First-principles data

formula, method, electron barrier from the first layer into the second [eV], calculated first layer's gap [eV], calculated second layer's gap [eV]
β-Al1.5In0.25Ga0.25O3/β-AlIn0.5Ga0.5O3 on β-Ga2O3(010), a dielectric-dependent hybrid+SOC, -0.911, 6.176, 5.138